Calculated properties

When ILiO6Pb2 in Fm-3m is calculated with PBE, the mass density is 8.091 g/cm^3, the mean nearest-neighbour distance is 2.121 Å, the cell length a is 8.087 Å and the mean distance between the lithium site and the 6 closest atoms is 2.135 Å.

When ordered Cd0.2Zn0.8S in R3m (+2% uniaxial strain along [0001]) is calculated with PBEsol, the mean transverse strain ε_trans is -0.530 %.

When ordered Cd0.5Mg0.5BrI in Pmm2 is calculated with PBE+D3(BJ), the electron effective mass is 0.33 m₀.

We ran HSE06 on an isolated sheet of BiGeSbTe4 (+3% uniaxial strain along a shortest lattice vector) (remark: doubtful) and found that its VBM depth below vacuum is 5.46 eV.